First-principles data

Q: What does TASK give for Hf-site In near the a-HfO2/a-InGaZn4O7 interface (distance to interface 1 = 0.7 Å, in a-HfO2, O coordination number 5) (remark: one site in one model; the same calculation in HSE06 missed its lab check)?
A: The (+1/-1) charge transition level above the VBM of amorphous InGaZn4O7 is 0.50 eV.